Crystal, Symmetry, Case, Method, Remark, Surface energy [J/m²]
(100)-oriented trirutile-type Ta2MgO6 surface, -, thickness t = 9.5 Å, PET-MAD-S 1.6 (machine-learned potential), -, 1.29
ThCo2Si2, I4/mmm, "(100) surface, 6.0 Å film", PBEsol, -, 2.13
HfZrO4, I41/a, "(110) surface, 5.4 Å film", TPSS, doubtful: it includes the strain energy of another functional's geometry, 1.65
karrooite (MgTi2O5), Cmcm, "(001) surface, 15.2 Å film", PET-OMAD-S (machine-learned potential), -, 1.28
(11-20)-oriented theta-TaN surface, No. 187, thickness t = 8.8 Å, PBEsol, -, 3.46
hcp Rh, P63/mmc, "(10-11) surface, 10.4 Å film", MEAM (force field), -, 2.75
(11-20)-oriented HgMgSeTe surface, No. 160, thickness t = 8.9 Å, r2SCAN, doubtful: it includes the strain energy of another functional's geometry, 0.26
(10-10)-oriented wurtzite BN surface, -, thickness t = 8.8 Å, PBE, doubtful: it includes the strain energy of another functional's geometry, 2.02